Task: estimate the PBEsol on r2SCAN geometries result for interstitial O at the I1 stacking fault on (0001) in Ru in P63/mmc (remark: not checked against measurements).
Answer: segregation energy (on the lowest site in the fault, negative if bound) -0.792 eV

Task: estimate the DD-r2SCAN result for aluminum on a lattice site next to gold on a lattice site in silicon (Si) (net spin 1 μB at charge -1 and 0 μB at charge -2) (remark: such barriers missed their lab check, and real ones can be far lower).
Answer: classical capture barrier from the configuration-coordinate curves (electron capture at charge -1) 0.00 eV, Marcus capture barrier (electron capture at charge -1) 0.00 eV and Marcus capture barrier (hole capture at charge -2) 1.48 eV

Task: estimate the r²SCAN result for H at an interstitial site in low-density amorphous InGaZnO4, ρ = 5.24 g cm⁻³ (168-atom sample no. 1, Fermi level at the conduction band minimum, against ½H2) (remark: a learned potential made the glass; the activation energy is too high, to judge by measurements).
Answer: lowest formation energy plus long-range migration barrier (charge +1) 0.21 eV

Q: What does transition-state theory on rev-vdW-DF2//r2SCAN+rVV10 give for the reaction Ru(dmbd)(CO)3 → Ru(dmbd)(CO)2* + CO* (Ru(dmbd)(CO)3 = tricarbonyl(2,3-dimethylbutadiene)ruthenium) at a full inhibitor layer of butanethiol (bound by BuSH → C4H9S* + ½ H2; 6.1 per nm²), less one molecule per cell, on bare Cu(111) slab (1.48 nm² cell, gas at 10 Pa) (remark: not checked against measurements; a higher saddle may lie on the way; from a constrained structure, not a true saddle; the inhibitors move aside, over an unknown barrier; the top may be a constrained point on the way into the layer; with estimated vibrations)?
A: The Arrhenius activation energy of the reaction from the adsorbed state (250 °C) is 2.96 eV, the log10 of the rate constant of the reaction from the adsorbed state in s⁻¹ (250 °C) is -17.5, the log10 of the reverse rate constant in s⁻¹ (250 °C) is 0.3 and the log10 of the forward rate per site in s⁻¹, ignoring the reverse reaction (250 °C) is -27.9.

Q: What does rev-vdW-DF2 give for the reaction CoCp(CO)* → Co(Cp)* + CO* on Co/Si-terminated CoSi2(110)?
A: The Co-C distance in the transition state (breaking bond) is 2.36 Å, the magnitude of the transition state's imaginary frequency (rigid slab) is 135 cm-1, the net Bader charge on the adsorbate in the transition state is -0.16 e and the zero-point correction to the forward barrier is -0.01 eV.

Task: estimate the HSE result for orthorhombic Pca2_1 Hf0.5Zr0.5O2 with Y and Ge on 12.5% and 6.25% of the cation sites and compensating V_O on 3.12% of the O sites (stress-free, one quasi-random Hf13Zr13Y4Ge2O62 cell, single domain, axis 1 the long one and 3 along the polarization as counted from fluorite) (remark: not checked against measurements).
Answer: piezoelectric constant e31 -1.13 C/m², piezoelectric constant e32 -0.94 C/m², piezoelectric constant e15 0.00 C/m² and piezoelectric constant e24 0.64 C/m²

Q: What does PBE0-D3(BJ) give for the gas-phase reaction TiCp(OMe)3 + HF → TiCpF(OMe)2 + MeOH?
A: The magnitude of the transition state's imaginary frequency is 314 cm-1, the F-H distance in the transition state (breaking bond) is 1.148 Å, the Ti-O distance in the transition state (breaking bond) is 2.034 Å, the O-H distance in the transition state (forming bond) is 1.172 Å and the Ti-F distance in the transition state (forming bond) is 2.368 Å.

Q: What does r2SCAN+rVV10 give for tetrakis(dimethylamido)hafnium adsorbed on TiN(111) surface with a full O monolayer at bulk-continuation N sites, one in three O present as O-H (0.93 nm² cell) (remark: a lower, reacted state exists)?
A: The shortest distance from the molecule's H to the surface's H is 2.07 Å and the net Bader charge of the adsorbed molecule is 0.02 e.

Task: estimate the ωB97M-V//ωB97X-D3(BJ) result for the gas-phase dissociative electron attachment e⁻ + ReO2(OMe) → ReO2 + OCH3⁻ (remark: not checked against measurements).
Answer: thermochemical threshold energy at 0 K 3.35 eV

Task: estimate the optB88-vdW//rev-vdW-DF2 result for the reaction AlH(CH3)2I* + Cu* → AlH(CH3)I* + Cu(CH3)* on Al-terminated θ-CuAl2(001) (remark: this method puts whole depositions too far uphill; the surface itself rearranges).
Answer: reaction energy (each species adsorbed separately) 0.09 eV

Q: What does transition-state theory on rev-vdW-DF2//r2SCAN+rVV10 give for the reaction [C5H13O2Si]* + Ru(tmm)(CO)3 → [C5H13O2Si]Ru(tmm)(CO)2* + CO (Ru(tmm)(CO)3 = tricarbonyl(trimethylenemethane)ruthenium) at a full inhibitor layer of trimethoxy(propyl)silane (bound by Si(nPr)(OMe)3 + H* → SiC5H13O2* + CH4O; 2.3 per nm²) on hydroxylated monoclinic ZrO2(-111), with 4.5 bridging OH per nm² (1.33 nm² cell, gas at 10 Pa) (remark: not checked against measurements; from a constrained structure, not a true saddle; the final products' energy is unknown; with estimated vibrations)?
A: The log10 of the net rate per site in s⁻¹, ignoring competing reactions (150 °C) is -52.4, the log10 of the net rate per site in s⁻¹, ignoring competing reactions (250 °C) is -42.4 and the log10 of the net rate per site in s⁻¹, ignoring competing reactions (350 °C) is -35.7.

Q: What does optB88-vdW on rev-vdW-DF2 geometries give for an ordered monolayer of the thiol C4H10S (R-SH → RS* + ½ H2, R = butyl) on unmodified gold (111) (4.58 molecules per nm², 1 per cell) (remark: this kind of calculation missed its lab check; without the metal adatoms that real thiolates bind; such changes were mostly too negative; noisy by about 0.05 eV; without the herringbone reconstruction)?
A: The change in work function on coating is -1.43 eV.

Task: estimate the ωB97M-V/SMD//B3LYP-D4 result for Si(SiH3)F2-SiH3 + HF + H3O⁺ (aqueous Si–Si cleavage, Si cluster model) (3 further explicit waters, etchant at 1 mol/L, its parts already together, associative path) (remark: this method missed its lab check).
Answer: Gibbs energy of the reactant complex relative to the separated reactants (25 °C) 26.0 kJ/mol, Gibbs energy of the first transition state relative to the separated reactants (Si-F forms and H transfer, 25 °C) 41.7 kJ/mol, Gibbs energy of the intermediate relative to the separated reactants (adduct, 25 °C) 39.6 kJ/mol, Gibbs energy of the second transition state relative to the separated reactants (Si-Si breaks and H transfer, 25 °C) 107.1 kJ/mol and Gibbs energy of the product complex relative to the separated reactants (25 °C) -102.2 kJ/mol

Q: What does rev-vdW-DF2 give for Ti_5/ML-WS2 (ML = monolayer) (lowest form found, unreacted with the surface) (remark: the same calculation in r2SCAN+rVV10 missed its lab check; rests on an intact structure that is metastable against reacting with the surface)?
A: The binding energy per atom against isolated adatoms (positive if bound) is 1.58 eV, the energy to detach one atom as an isolated adatom is 1.97 eV, the energy per atom relative to the bulk metal is 1.65 eV, the binding energy per atom against free atoms (positive if bound) is 3.74 eV and the energy to split into adsorbed clusters of 3 and 2 atoms is 1.58 eV.

Task: estimate the r2SCAN+rVV10 result for an isolated slab with 6 metal-atom layers built from bulk ferroelectric Pca21 HfO2 in the (100) orientation (polar axis c, with 1 × (O replaced by 2 Cl) on each face per 25 Å² cell) (remark: the same calculation in HSE06 missed its lab check; the k-mesh can miss a band edge).
Answer: ionisation energy (from the bulk band edge, mean of both faces) 8.63 eV

Task: estimate the r2SCAN ΔSCF result for a Zn atom (neighbours O at 1.89, 1.92, 1.95 and 2.09 Å; nearest metal Ga at 2.91 Å; 2.39 Å from the defect) at interstitial H (charge +1; as a hydroxyl; nearest metals Zn at 2.4 Å, Zn at 2.6 Å, In at 2.7 Å, In at 2.7 Å and In at 2.8 Å) in amorphous oxide with a metal composition of In:Ga:Zn = 2:2:1 (remark: not checked against measurements; a learned potential made the glass; without the cell's charged background, about 0.2 eV higher per unit of positive charge).
Answer: core-level Zn 2p binding-energy shift (relative to its element's mean in the defect-free film) 0.13 eV

Q: What does RPBE//rev-vdW-DF2 give for the decomposition of surface-bound SiF3CH3 to surface-bound CH3 and SiF3 on silicon-terminated NbSi2(10-12) (remark: the surface itself rearranges; a much lower path may exist; DFT didn't follow the whole path)?
A: The activation barrier from the adsorbed reactant is 1.75 eV and the energy of the transition state relative to the gas-phase reactant is 1.84 eV.

Task: estimate the RPBE on r2SCAN geometries result for a titanium-on-molybdenum substitution in molybdenum mononitride (MoN) in Pnma (rich limits set by the pure elements or spontaneous vacancies, ignoring other compounds) (remark: not checked against measurements; the perfect host can distort, which makes this less sure).
Answer: solution energy (Mo-rich, Ti from bulk Ti) -2.32 eV and solution energy (N-rich, Ti from bulk Ti) -2.76 eV

Q: What does r2SCAN+rVV10 give for the Mg_Ga–Hf_Ga defect pair at the (10-10) 180° domain wall in wurtzite GaN (the zigzag inversion boundary IDB*, charge 0, defect at (0.333, 0.667, 0) and (-0.667, -0.333, 0) of the non-polar parent's cell, one defect per 99 Å² of wall)?
A: The shortest bond of Mg (at its best place at the wall) is 1.99 Å, the Bader charge of Mg (at its best place at the wall) is 1.70 e, the shortest bond of Hf (at its best place at the wall) is 1.97 Å, the Bader charge of Hf (at its best place at the wall) is 2.33 e, the shortest bond of Mg (in its preferred domain) is 2.00 Å and the Bader charge of Mg (in its preferred domain) is 1.69 e.

Task: estimate the PBE0-D3(BJ) result for the gas-phase reaction ZnMe(tBu) → ZnMe + tBu.
Answer: Zn-C distance to the leaving ligand in the reactant 1.963 Å, total Wiberg-Mayer bond order to the leaving ligand 0.50, relaxed force constant of the bond that breaks 202 N/m, Bader charge on the leaving ligand in the reactant -0.40 e and electronic dissociation energy to unrelaxed fragments 284 kJ/mol

Q: What does CCSD(T)//ωB97X-D3(BJ) give for the O-loss channel forming GaO⁻ in DEA to gaseous GaO2 (remark: not checked against measurements)?
A: The thermochemical threshold energy at 0 K is 0.43 eV.

Q: What does r2SCAN+rVV10 give for the reaction CH3* + H* → CH4(g) (recombinative desorption) at the two atoms of one dimer (Ge-CH3 and Ge-H) on Ge(001)-(2×1) with all other surface sites capped by H (2.56 nm² cell)?
A: The zero-point correction to the activation barrier is -0.10 eV and the zero-point correction to the reaction energy (to the separated products) is 0.01 eV.

Q: What does r2SCAN-D4//ωB97X-D3(BJ) give for the gas-phase dissociative ionization e⁻ + TiF(NH3) → TiF + NH3⁺ + 2 e⁻ (remark: not checked against measurements; a ground state's spin is unsure)?
A: The thermochemical threshold energy at 0 K is 10.94 eV.

Task: estimate the PBE0-D3(BJ) result for gaseous Ti(NMe2)2.
Answer: dipole moment 0.48 D, HOMO energy -4.34 eV, theoretical HOMO-LUMO gap 3.19 eV, zero-point energy 424.3 kJ/mol, standard entropy at 298 K 429 J/(mol K) and harmonic wavenumber of the strongest infrared band 3002 cm-1